Simulation summary

With HSE, we obtain for Cs2KCuF6 in Fm-3m (-2.4% biaxial strain in the (111) plane) a cell volume per atom of 18 Å³/atom. With SevenNet-l3i5 (machine-learned potential), we obtain for rhombohedral SrCaCuGa in R3m a cell volume per atom of 32 Å³/atom. With r²SCAN, we obtain for cubic Ir₃Co in Pm-3m (remark: doubtful: a missing or small moment may come from starting with too little spin, or none) a cell volume per atom of 13 Å³/atom. Calculations on orthorhombic Eu₂Cu₂In in Immm with r²SCAN yield a cell volume per atom of 23 Å³/atom.